{"formula": "SnNb2Zr2Ge", "sg": "Cmcm", "xc": "PET-OMat-S (machine-learned potential)", "remark": "doubtful: the cell and its end members may not have kept one structure", "excess enthalpy over a mechanical mixture of I4/mmm ZrNbSn and I4/mmm ZrNbGe [meV per atom]": 32.22}